rev-vdW-DF2//PBE0-D3(BJ) gives the gas-phase reaction Al(CH3CH(CH2)CH3)2Cp → AlH(CH3CH(CH2)CH3)Cp + CH3C(CH2)CH3 (remark: the same calculation in ωB97M-V missed its lab check on main-group barriers) an activation enthalpy at 298 K (one step) of 106.9 kJ/mol.
ωB97M-V//PBE0-D3(BJ) predicts that the gas-phase reaction SiCl4(NCMe) → SiCl4 + MeCN (NCMe: acetonitrile) (remark: not checked against measurements; a ligand is only loosely held) has a bond dissociation enthalpy at 298 K of 7.0 kJ/mol, a Gibbs energy of reaction at 298 K and 1 bar of -24 kJ/mol, a Gibbs energy of reaction at 500 K and 1 bar of -50 kJ/mol and a Gibbs energy of reaction at 700 K and 1 bar of -76 kJ/mol.
r2SCAN on HSE06 geometries predicts that P_O in baddeleyite-type HfO2 (+2 charge state, spin-1/2, at the O site with 3 Hf neighbors at an average distance of 2.08 Å, near-C1 symmetry) (remark: this charge is never the stable one) has a net spin on all the Hf atoms of 0.13 electrons, a net spin on all the O atoms of 0.31 electrons and a net spin on all the P atoms of 0.55 electrons.
HSE06 hybrid DFT gives an O vacancy with added H near the interface of orthorhombic Hf0.5Zr0.5O2(100) on amorphous SiO2 (in o-Hf0.5Zr0.5O2, 0.3 Å away from interface 1) (remark: one site in one model; a metastable level; this method missed its lab check) a transition level above valence band of orthorhombic Hf0.5Zr0.5O2 (+1/0) of 4.98 eV.